Crystal  Symmetry  System  Method  Remark  Result
(5 1 -2)-oriented monoclinic AgCdGaTe<sub>3</sub> surface  Cm  -  r2SCAN+rVV10  -  surface energy 0.38 J/m²
tetragonal AgZn<sub>2</sub>InTe<sub>4</sub>  I-4  -  HSE  -  calculated least direct gap 1.34 eV; calculated band gap with spin-orbit coupling 1.07 eV
holmium tin oxide pyrochlore  -  -  HSE  4f levels left out  calculated least direct gap 4.53 eV
Cu7AuP16  P1  -  r²SCAN  -  net magnetic moment 0.00 μB per atom
tetragonal distrontium zinc disilicate  P-42<sub>1</sub>m  neutral silicon vacancy defect  r²SCAN  -  change of the net moment by a vacancy 0.00 μB
Tm3N2  P-3m1  (10-12) surface  r2SCAN+D4  -  work function 2.56 eV
(10-10)-oriented 2H-copper aluminum dioxide surface  -  -  PET-MAD, on structures that it relaxed and DFT didn't  on (10−10), N next to Cu, H to O  barrier to splitting gaseous NH3 by a learned potential, which relaxed the structures 1.26 eV; barrier to splitting adsorbed NH3 by a learned potential, which relaxed the structures 2.23 eV; transition-state energy for splitting NH3 by a learned potential, which relaxed the structures 1.26 eV; energy of NH3's fragments side by side by a learned potential, which relaxed the structures 0.63 eV
B35 CoSn  -  -  GGA-PBEsol  -  bulk modulus 146 GPa
Ti2SnSi3  C2221  -  r²SCAN  -  shear modulus 92 GPa; Young's modulus 222 GPa
orthorhombic Sc<sub>5</sub>In  Cmmm  -  r²SCAN  -  shear modulus 40 GPa; Young's modulus 99 GPa
(10-14)-oriented rhombohedral Sr<sub>2</sub>SbCl surface  R-3m  -  r²SCAN  -  surface energy 0.35 J/m²
NbMo  Cmmm  (131) surface  r²SCAN  -  surface energy 2.90 J/m²